We ran r²SCAN+rVV10 on monoclinic plutonium tin fluoride PuSn₂F₈ in C2/m, no. 12 and found that its enthalpy of formation is -3.10 eV atom⁻¹. When orthorhombic strontium molybdenum oxide SrMoO₄ in Cmcm, no. 63 is calculated with DFT (r2SCAN), the enthalpy of formation is -2.71 eV atom⁻¹. In experiments on SrMoO4 (I41/a), the formation enthalpy is -1561.1 kJ/mol (298 K). We ran DFT (r2SCAN) on monoclinic silver aluminum selenide AgAl₅Se₈ in C2, no. 5 and found that its enthalpy of formation is -0.92 eV atom⁻¹. When orthorhombic calcium cobalt germanide CaCoGe₂ in Cmcm, no. 63 is calculated with DFT (r2SCAN), the enthalpy of formation is -0.39 eV atom⁻¹. We ran DFT (r2SCAN) on tetragonal intermetallic SrMgCuSn₂ in I4̄m2, no. 119 and found that its enthalpy of formation is -0.40 eV atom⁻¹. When Co3Pd in P63/mmc is calculated with DFT (r2SCAN), the enthalpy of formation is 0.01 eV atom⁻¹. When tetragonal barium iron tin oxide Ba₂FeSnO₆ in P4/mmm, no. 123 is calculated with r²SCAN+U, the enthalpy of formation is -2.34 eV atom⁻¹. When tetragonal intermetallic BaMgIn₃ in I4̄m2, no. 119 is calculated with DFT (r2SCAN), the enthalpy of formation is -0.50 eV atom⁻¹. When cubic ordered Sr₀.₅Ca₀.₅B₆ in Fm3̄m, no. 225 is calculated with DFT (r2SCAN), the enthalpy of formation is -0.50 eV atom⁻¹. When La2Ni3RuAs4 in P-4m2 is calculated with DFT (r2SCAN), the enthalpy of formation is -0.88 eV atom⁻¹. We ran DFT (r2SCAN) on hexagonal intermetallic SrIn₅ in P6/mmm, no. 191 and found that its enthalpy of formation is -0.30 eV atom⁻¹. When rhombohedral As2 Pb3 Te6 in R3̄m, no. 166 is calculated with r²SCAN+rVV10, the enthalpy of formation is -0.22 eV atom⁻¹. When monoclinic yttrium silver bismuth selenide Y₂Ag₃BiSe₆ in C2/m, no. 12 is calculated with DFT (r2SCAN), the enthalpy of formation is -1.03 eV atom⁻¹. When cubic titanium technetium iron antimonide TiTcFeSb in F4̄3m, no. 216 is calculated with DFT (r2SCAN), the enthalpy of formation is -0.24 eV atom⁻¹. We ran r²SCAN+U+rVV10 on KCu2MoCl8 in P-1 and found that its enthalpy of formation is -1.10 eV atom⁻¹. When monoclinic cesium iron protactinium oxide CsFePaO₅ in C2/c, no. 15 is calculated with r²SCAN+U, the enthalpy of formation is -2.49 eV atom⁻¹.